Computed values

## Tl2SiS3 (P-1)
r2SCAN+rVV10 results
magnetic moment per atom: 0.0 Bohr magnetons per atom

## Au2PdTi (No. 59)
r²SCAN results
magnetic moment per atom: 0.0 Bohr magnetons per atom

## Bi4GeSe7 (P-3m1), neutral Se vacancy, Se-rich
r2SCAN+D4 results
defect formation energy: 1.8 eV

## CoCu2LaBa2O7 (No. 47)
r²SCAN results
magnetic moment per atom: 0.0 Bohr magnetons per atom